DFT results

## P6222 NbSi2(10-10) on F-43m BeS(110)
r2SCAN+rVV10 results
shortest distance across the interface: 2.39 Å
potential step due to the interface dipole: -1.06 eV

## InGaP2(112) [zincblende (110)] on top of La2Zr2O7(110)
r2SCAN+rVV10 results
work per unit area to separate the interface into two free surfaces: 0.850 J/m2
shortest distance across the interface: 1.92 Å
potential step due to the interface dipole: 1.58 eV

## Fm-3m TiN(100) on F-43m SiC(110)
r2SCAN+rVV10 results
shortest distance across the interface: 1.90 Å
potential step due to the interface dipole: -2.14 eV

## Fm-3m Pt(100) on Fm-3m BaTe(100)
r2SCAN+rVV10 with HSE06 band edges results
remark: this method failed a lab check: a barrier's change between two metals on one substrate
Ec − EF at the interface: 0.514 eV
EF − Ev at the interface: 1.53 eV

## monolayer MoTe2 on Ta(111)
r2SCAN+rVV10 with HSE06 band edges results
remark: this method failed a lab check: a barrier's change between two contacts, against spectra
Ec − EF at the interface: 0.652 eV
EF − Ev at the interface: 0.724 eV

## Mo(110) on MgWO4(010) (wolframite structure)
r2SCAN+rVV10 with HSE06 band edges results
Ec − EF at the interface: 0.514 eV

## Cd3GeO5 (P4/nmm, no. 129)
an optimally tuned hybrid with spin-orbit coupling results
calculated bandgap: 2.28 eV

## Fm-3m Al(100) on P4/nmm PrOCl(001)
r2SCAN+rVV10 results
remark: this method failed a lab check: work of separation
work per unit area to separate the interface into two free surfaces: 0.240 J/m2